Calculated properties

* Sn₄ZnPbS₂Te₄ (Cm, #8): r2SCAN meta-GGA shear sound speed (polycrystalline) 1.324 km s⁻¹, elastic Debye temperature θD 139.2 K
* Fr₃CsBr₄Cl₄ (Amm2, #38): DFT (PBEsol) shear sound speed (polycrystalline) 1.058 km s⁻¹, elastic Debye temperature θD 101.5 K